First-principles data

| Compound | Functional | Valence spin splitting [meV] | Valence spin splitting coefficient α [eV Å] | Conduction spin splitting [meV] | Conduction spin splitting coefficient α [eV Å] |
|---|---|---|---|---|---|
| α-Ce(SO<sub>4</sub>)<sub>2</sub>·4H<sub>2</sub>O | r2SCAN + spin-orbit coupling | 0.00 | 0.00 | 0.00 | 0.00 |